We ran r2SCAN ΔSCF on r2SCAN+rVV10 geometries on an O atom (bonded to C and Ga; accepting 2 H bonds from O) of intact adsorbed GaMe2(OiPr) on (101) face of alpha-cristobalite SiO$_{2}$ carrying 4.9 hydroxyls per square nanometre as single silanols (areal coverage of 0.61 per square nanometer) (remark: its lab check passed, but had no case like this) and found that its core-level O 1s binding energy (from the vacuum level of the adsorbate-free surface, calibrated to one measured line) is 536.80 eV, its core-level O 1s binding-energy shift (relative to the substrate's own line) is -1.17 eV, its initial-state part of the O 1s shift (relative to the substrate's own line) is -0.50 eV and its final-state (screening) part of the O 1s shift (relative to the substrate's own line) is -0.67 eV. We ran HSE06 at r2SCAN's lattice on the Ga$_{Hf}$–Si$_{Hf}$ complex in ordered Hf$_{0.5}$Zr$_{0.5}$O$_{2}$ [Pc] (polar orthorhombic phase, Hf and Zr in alternate (001) planes, charge -1, C1 symmetry, local vibrational mode: the 3rd highest of 3) (remark: its lab check passed, but had no case like this) and found that its harmonic wavenumber is 850 cm-1. We ran ωB97M-V/SMD//B3LYP-D4 on Si-O bond scission in Si(OSiH$_{3}$)(CH$_{3}$)$_{2}$-OSiH$_{3}$ (low-k OSG cluster model) by aqueous HF in the presence of H$_{3}$PO$_{4}$ (3 additional explicit water molecules, 1 M preassociated etchant, direct pathway without an adduct, not the lowest pathway found) (remark: this method missed its lab check) and found that its Gibbs energy barrier at 25 °C (largest rise from the reactants or any minimum reached first) is 90.8 kJ/mol. We ran r2SCAN+rVV10 on a zero-bias junction of FE HfO$_{2}$(001) (Pca2_1) with Ti-terminated TiN(111) on both sides (8 cation planes thick, rock-salt TiN strained to fit the film, abrupt single-domain model, polarization counted from cubic fluorite, with 1/2 O added and 1/2 H added for each outermost cation at its top interface, polarized away from the top interface, at the interface that the polarization points toward) (remark: not checked against measurements) and found that its distance from the film's outermost cations to the electrode's first plane is 2.60 Å, its buckling of the electrode's first plane is 0.25 Å, its Bader charge of the nearer half of the electrode is 4.06 e/nm², its mean Bader charge of the film's outermost O is -1.34 e and its greatest height of the film's O beyond its outermost cations is 1.39 Å. When SiH$_{3}$SiH$_{2}$SiH$_{2}$ adsorbed on a silicon-terminated TaSi$_{2}$(10$\bar{1}$2) slab precovered with 9.2 chlorine atoms per nm² (cell cross-section 1.53 nm^2) is calculated with r2SCAN+rVV10//rev-vdW-DF2 (remark: the same calculation in rev-vdW-DF2 missed its lab check on clean surfaces; the surface itself rearranges; the layer rearranges into a higher form than its reference, and a lower one may exist; an adsorbed state may be short-lived; the layer has a lower arrangement that the search missed; may include a further rebuilding of the surface; the layer is metastable), the change in adsorption energy from the clean surface (positive if weaker) is 2.39 eV. We ran r2SCAN on Y at the Σ5 (001) twist grain boundary in bcc Mo (substituting on the most open Mo site, one solute atom per 0.99 nm²) (remark: this method missed its lab check) and found that its segregation energy from a substitutional site in bulk Mo (negative if bound) is -1.25 eV. When a free-standing (010) film of 6 cation layers cut from polar orthorhombic (Pca21) ZrO2 (polar axis c, 2×1 cell, bare, doped with 1 Si for Zr per 54 Å² cell, dopants in the outermost cation layer) is calculated with r2SCAN+rVV10 (remark: not checked against measurements), the solution energy (taking up α-cristobalite and giving off monoclinic ZrO2) is -0.218 eV per Si and the change on doping in the vacuum-level step (face near the dopants minus far face) is -0.12 eV. We ran PBEsol on HSE06 geometries on Sc on Ga's site next to interstitial N in wurtzite GaN [P63mc] (charge +2, spin 1/2, about Cs symmetry, nucleus: N with 1 N at 1.18 Å, 1 Ga at 2.04 Å and 1 Sc at 2.37 Å, part of the defect and with the most spin, mean of 2 alike) and found that its isotropic ¹⁴N hyperfine coupling a is 8.16 MHz, its axial ¹⁴N hyperfine coupling b (A∥ = a + 2b) is 18.3 MHz, its quadrupole coupling eQVzz/h of ¹⁴N is 4.22 MHz and its net spin on the atom (in its Voronoi cell) is 0.341 electrons. We ran r2SCAN on HSE06 geometries on Cr$_{Al}$ in 2H-aluminum nitride (charge 0, spin 3/2, about Cs symmetry, nucleus: Al with 4 N at 1.88 to 1.90 Å, 3.03 Å from the atom with the most spin, mean of 2 alike) and found that its quadrupole coupling eQVzz/h of ²⁷Al is 1.92 MHz and its net spin on the atom (in its Voronoi cell) is 0.004 electrons. We ran r2SCAN on an O atom (bonded to 2 Ga and 1 Zn; 2.92 Å from the defect) at interstitial H (charge -1; as a hydroxyl; nearest metals Zn at 2.5 Å, Ga at 2.5 Å, Ga at 2.5 Å, Ga at 2.6 Å and Ga at 2.8 Å) in non-crystalline Ga-Zn oxide of metal composition Ga:Zn = 5:1 (remark: such values missed their lab check; a learned potential made the glass; metals trap two of the electrons; includes a lasting rearrangement of the glass) and found that its quadrupole coupling C_Q of ¹⁷O is 5.13 MHz and its field-gradient asymmetry η is 0.33. We ran LAK on r2SCAN geometries on a Ga atom (bonded to 5 O at 1.85 to 2.17 Å) in non-crystalline In-Ga oxide of metal composition In:Ga = 3:1 (quenched sample no. 8, free of defects) (remark: such values missed their lab check; a learned potential made the glass; the sign means little, as η is near 1) and found that its quadrupole coupling C_Q of ⁷¹Ga is 14.1 MHz. When an O atom (bonded to 2 Ga and 2 Zn; to 2 Ga and 1 Zn without the defect; 3.45 Å from the defect) at an O vacancy holding one H (charge +1; as H on metal; the missing O was bonded to 2 Ga and 2 Zn; nearest metals Ga at 1.8 Å, Ga at 1.9 Å, Zn at 2.5 Å, Zn at 2.7 Å and Zn at 3.3 Å) in amorphous In-Ga-Zn oxide (In:Ga:Zn = 1:1:4) is calculated with LAK on r2SCAN geometries (remark: such values missed their lab check; a learned potential made the glass; includes a lasting rearrangement of the glass), the quadrupole coupling C_Q of ¹⁷O is 3.73 MHz. We ran PBEsol on rescaled r2SCAN geometries on C at a vacancy trap on the Mo sublattice of orthorhombic molybdenum mononitride [Pnma] (C in 1-fold N coordination, displaced host N, vacancy-formation cost included, C sourced from CH$_{4}$ → H$_{2}$ release, removed Mo to elemental Mo) (remark: not checked against measurements; the defect's cell may have distorted, which slightly raises its energy) and found that its solution energy (without zero-point energy) is 5.35 eV and its solution energy (with zero-point energy from r2SCAN) is 4.83 eV. We ran r2SCAN on indium on the gallium sublattice at the Ga core of an undissociated 60° perfect dislocation in cubic gallium phosphide [F$\bar{4}$3m] (Burgers vector 1/2⟨110⟩, line along ⟨110⟩, glide plane (111), core structure: glide set, with a 5/7 ring and a single period, one defect per 15.4 Å of line) (remark: this method missed its lab check in Si) and found that its binding energy to the dislocation (positive if they attract, Fermi level 0.22 eV above the valence band) is 0.42 eV and its binding energy to the dislocation (positive if they attract, Fermi level 1.11 eV above the valence band) is 0.42 eV. We ran TASK on interstitially incorporated C close to where the Al$_{2}$O$_{3}$ film meets the 4H-SiC(0001) substrate (Al$_{2}$O$_{3}$/4H-SiC(0001) Si-face interface 1, 3.1 Å into the amorphous Al$_{2}$O$_{3}$, neighbours 1 Al, 2 O at q = +2 and 4 Al at q = -4) (remark: one site in one model; includes a wider rearrangement of the stack; the defect moves or rebonds away from this site; not converged with the cell's size; its depth differs with its charge; the same calculation in HSE06 missed its lab check) and found that its transition level above valence band of 4H-SiC (-3/-4) is 2.10 eV. We ran PBEsol on a cluster of 3 Co atoms on the 2×1-reconstructed Si(100) surface with one Cl adsorbed on each dimer atom (lowest-energy motif found, surface reactions not excluded) (remark: the same calculation in r2SCAN+rVV10 missed its lab check; an atom lies within the surface; the lowest form lies wholly beneath the top layer; it reacts with the surface, and a lower structure may well be missing) and found that its binding energy per atom against isolated adatoms (positive if bound) is 0.36 eV, its energy per atom relative to the bulk metal is 0.39 eV and its binding energy per atom against free atoms (positive if bound) is 5.43 eV. We ran ωB97M-V//r2SCAN+rVV10 on the etch step *HfF4 + HF(g) → *HfF4-F + H (on 1 O), where F is shared with Hf (HF splitting its H-F bond) on amorphous HfO2 with 6.7 F per nm² (at a site where one Hf atom starts bonded to O at 1.96, O at 2.03, O at 2.03, F at 2.16, F at 2.18, F at 2.25, F at 2.43 Å, 1.19 nm² cell) (remark: not checked against measurements; a barrierless path may exist; a higher saddle may lie on the way; one patch of a glass that a learned potential made; one site of one small amorphous model; other bonds change too; the product isn't quite the equation's; the saddle covers only a later part of the step; the saddle covers only part of the step; the surface is metastable, as it has a lower form) and found that its reverse barrier is 0.19 eV. When F_i in a-In-Ga-Zn-O (In:Ga:Zn = 1:3:2) (mean over 5 sites with 1 Ga + 1 Zn around the defect's anion, Fermi level at the conduction band minimum, against ½F2) is calculated with HSE06 (remark: a learned potential made the glass; not checked against measurements), the formation energy (charge -1) is -3.46 eV. We ran r2SCAN on r2SCAN+rVV10 geometries on a surface O atom (bonded to In, and to Si of the adsorbate; 0.6 Å above the adsorbate-free surface's top heavy atom) beside the adsorbed product of the step O-H* + SiH2(NEt2)2 → O-SiH2(NEt2)* + HNEt2 on hydroxylated bixbyite In$_{2}$O$_{3}$(111) surface with 3.4 bridging OH groups per nm² (areal coverage of 0.56 per square nanometer) (remark: the product may have lower forms) and found that its Bader charge of O (ground state) is -1.51 e and its Bader charge of O (with the core hole, counting its charge) is -0.86 e. When SiHI2 adsorbed on Ni/Si-terminated NiSi(111) precovered with 7.8 Ni per nm² (1.16 nm² cell) is calculated with rev-vdW-DF2 (remark: this method missed its lab check on clean surfaces; an adsorbate has partly split; an adsorbed state may be short-lived), the formation energy (against HI(g), SiH4(g) and H2(g)) is -4.21 eV. When an N atom (bonded to 2 C and Hf, and to Al of the surface) of intact adsorbed HfCp(NMe2)3 on bare Al(111) (coverage 0.91 per nm²) is calculated with RPBE ΔSCF on r2SCAN+rVV10 geometries (remark: its lab check passed, but had no case like this; the hole is probably overscreened in this small cell), the core-level N 1s binding energy (from the Fermi level, calibrated to one measured line) is 399.35 eV. When Zn$_{i}$ in zinc-blende Si$_{0.5}$Ge$_{0.5}$ (an ordered alloy, charge +1, spin 1/2, about Td symmetry, nucleus: Si with 4 Ge at 2.40 Å, 4.63 Å from the atom with the most spin, mean of 12 alike) is calculated with DD-PBE0 on HSE06 geometries (remark: the isotropic part lacks core polarization), the isotropic ²⁹Si hyperfine coupling a is -4.02 MHz and the axial ²⁹Si hyperfine coupling b (A∥ = a + 2b) is -1.17 MHz. We ran PW6B95-D3(BJ)//ωB97X-D3(BJ) on the reactant complex of the gas-phase oxidative addition Rh(C2H4)Cp + H2S → RhH(C2H4)Cp(SH) (singlet) (remark: not checked against measurements) and found that its enthalpy at 298 K relative to the separated reactants is -102.9 kJ/mol. We ran PBEsol on a single Mg adatom on Zn(0001) (remark: the same calculation in r2SCAN+rVV10 missed its lab check on barriers) and found that its hopping diffusion barrier in the easiest direction is 0.010 eV.